Compound  Case  Method  Remark  Thermodynamic threshold (T = 0 K) [eV]
Br atom elimination from HfOBr2 upon gas-phase electron capture to leave the HfOBr⁻ anion  -  B2GP-PLYP-D3(BJ)//ωB97X-D3(BJ)  not checked against measurements  2.41
the gas-phase dissociative electron attachment e⁻ + HfHF3 → HfHF2 + F⁻  -  ωB97M-V//ωB97X-D3(BJ)  not checked against measurements  3.80
electron-impact ion-pair formation of Au⁺ and F⁻ from gas-phase AuF  -  r²SCAN-D4//ωB97X-D3(BJ)  not checked against measurements  9.47
the gas-phase ion-pair formation e⁻ + Mo(NtBu)(NMe2) → Mo(NtBu)⁺ + NMe2⁻ + e⁻  -  PBE0-D3(BJ)//ωB97X-D3(BJ)  not checked against measurements  8.97
the gas-phase dissociative ionization e⁻ + Rh(EtCp) → Rh⁺ + EtCp + 2 e⁻  -  ωB97M-V//ωB97X-D3(BJ)  not checked against measurements; an atom's spin-orbit lowering may be too small  10.33
gas-phase EI fragmentation pathway Co(OH)2 + e⁻ → [Co(OH)]⁺ + OH + 2e⁻  -  B2GP-PLYP-D3(BJ)//ωB97X-D3(BJ)  not checked against measurements  12.32
gas-phase dissociative ionization e⁻ + chd → C6H7 (SMILES [CH]1C=CC=CC1) + H⁺ + 2 e⁻  parent molecule: 1,3-cyclohexadiene  CCSD(T)//ωB97X-D3(BJ)  -  16.83
Cl⁻ + HfF3⁺ ion-pair channel of gas-phase HfF3Cl under electron impact  -  CCSD(T)//ωB97X-D3(BJ)  not checked against measurements  9.79
the gas-phase dissociative electron attachment e⁻ + ZnMe(NiPr2) → Zn(NiPr2)⁻ + CH3  -  ωB97M-V//ωB97X-D3(BJ)  not checked against measurements  1.99
the gas-phase dissociative electron attachment e⁻ + ZrHF2 → ZrHF⁻ + F  -  PBE0-D3(BJ)//ωB97X-D3(BJ)  not checked against measurements  6.02
gas-phase EI fragmentation pathway MoCl(CO)5 + e⁻ → [MoCl(CO)4]⁺ + CO + 2e⁻  -  B2GP-PLYP-D3(BJ)//ωB97X-D3(BJ)  not checked against measurements; a ground state's spin is unsure  9.18
gas-phase reaction e + GeCl3(O2CH) → GeCl2(O2CH) + Cl⁺ + 2e  -  r²SCAN-D4//ωB97X-D3(BJ)  not checked against measurements  16.70